crystal & space group & system & method & theoretical E_gap [eV] \\
\hline
BaCa2Mg & P4mm, No. 99 & (1 1 0) facet, film thickness 8.7 Å & HSE & 0.0 \\
Ba5Sr2 & R-3m, No. 166 & (11-20) facet, film thickness 3.4 Å & GGA-PBEsol & 0.0 \\
HfO6PbSr2 & P2_1/c, No. 14 & (0 1 0) facet, film thickness 5.9 Å & HISS & 4.1 \\
AlCoNiTa & F-43m, No. 216 & (1 1 0) facet, film thickness 8.3 Å & LDA & 0.0 \\